DFT results

Compound	Space group	Case	Theory	Theoretical band gap [eV]	experiment
CrV2Ti	Fm-3m	-	HISS	0.00	-
In2AlSb3	Imm2	uniaxial [100] strain of +2%	r2SCAN	0.00	-
AgCuLa2Sr2O8	Amm2	-	vdW-DF3-opt2	0.00	-
Pb3MgTeSe3	Pm	-	HSE06	0.66	-
Mg2Sr3P4	C2/m	biaxially strained by +2% in the (100) plane, cell otherwise fixed	LAK	0.38	-
Pb3SeTe2	Immm	-	evGW@r2SCAN	0.83	-
SnAlZr6C2	Fm-3m	-	r2SCAN+rVV10	0.00	-
Sb2Se3	R-3c	-	WC	0.25	Sb2Se3 (orthorhombic, Pnma): band gap = 1.2 eV (0 K, approximate)
Ta7Co6	R-3m	-	LDA (VWN)	0.00	-
LuGe3	Cmcm	-	HSE06	0.00	-
SrTaH7	P21/m	-	HSE06	2.60	-
SrSbS4	P-1	-	PBEsol	0.66	-
TaPCl	Cm	biaxially strained by +2% in the (001) plane, cell otherwise fixed	MS0	0.00	-
CsNa2P	R-3m	-	HSEsol	0.83	-
cubic perovskite MnTlF3	-	-	HSE06	4.38	-
Hg2CdMgSe4	P-1	(010) plane strained biaxially by +2.4%	LC-ωPBE	6.65	-